First-principles data

- P-4m2 AlInAs2(100) [zincblende (110)] grown on F-43m GaSb(110): r²SCAN+rVV10 interface separation work (W_sep) 1.56 J/m2, shortest interfacial contact distance 2.47 angstrom, potential energy step across the interfacial dipole layer 0.09 eV
- Fd-3m LuRh2(100) on Pna21 ZnGeN2(010): r²SCAN+rVV10 (remark: this method failed a lab check: work of separation) interface separation energy 3.11 J/m2
- P4/mmm TiAlN2(001) [rock salt (100)] grown on F-43m InSb(100): r²SCAN+rVV10 (remark: this method failed a lab check: work of separation) interface separation energy 1.16 J/m2
- Fm-3m NaF(100) on I41/amd HfSiO4(110): r²SCAN+rVV10 interface separation energy 0.43 J/m2, shortest interfacial contact distance 2.00 angstrom, dipole potential step across the interface -1.20 eV
- Fm-3m ThN(111) grown on Fm-3m CoSi2(111): r²SCAN+rVV10 interface separation energy 4.68 J/m2, shortest interfacial contact distance 2.95 angstrom, junction contact potential -1.50 eV
- MgB2(10−11) with a Cu(001) overlayer: r²SCAN+rVV10 work of interfacial separation per unit area 2.79 J/m2, adhesion work (no more than twice the surface energy of the metal) 2.79 J/m2, Young contact angle θY 68 deg, equilibrium interfacial distance d0 1.69 angstrom
- P6_3mc InN(11-20) grown on I-42d MgSiAs2(101): r²SCAN+rVV10 interface separation energy 1.40 J/m2, shortest interfacial contact distance 1.93 angstrom, dipole potential step across the interface -0.06 eV
- I4/m Nb4N5(001) on Im-3m W(100): r²SCAN+rVV10 interface separation energy 5.99 J/m2, shortest interfacial contact distance 2.00 angstrom, junction contact potential -1.20 eV